LiTiVO4 (P4_122, no. 91), element: Li by r²SCAN → max. Li insertion strain (fully filled) 0.6 %, average voltage V_ave on Li uptake 1.69 V, Li insertion capacity 152 mAh/g
Li2MgTi3O8 (R-3m, no. 166), element: Li by r²SCAN+U → max. Li insertion strain (fully filled) 0.7 %, average voltage V_ave on Li uptake 1.48 V, Li insertion capacity 166 mAh/g